Simulation summary

[r2SCAN+rVV10] AlN(0001), with NH2 on three in four of the top Al atoms and NH3 on the rest, reaction NH2* + EtOH → OEt* + NH3 (EtOH = ethanol), 1.00 nm² cell (remark: the polar slab has an unscreened field): d_Al-O (new bond, product state) = 1.77 Å
[r2SCAN+rVV10] a-Al2O3 slab with 7.2 surface OH per nm², reaction OH* + EtOH → OEt* + H2O (EtOH = ethanol), 1.11 nm² supercell (remark: one patch of a glass that a learned potential made; the slab has a lower form): d_Al-O (new bond, product state) = 1.72 Å
[r2SCAN+rVV10] low-cristobalite SiO2(101) with 4.9 single silanol groups per square nanometre, reaction O-SiMe3* + AlMe2(OiPr) → O-AlMe(OiPr)* + SiMe4 (inhibitor's displacement; following O-H* + SiMe3(NMe2) → O-SiMe3* + HNMe2; the grafted Si is bonded to one O of the surface), 1.63 nm² surface cell: r(Al-O), bond formed, in the product geometry = 1.71 Å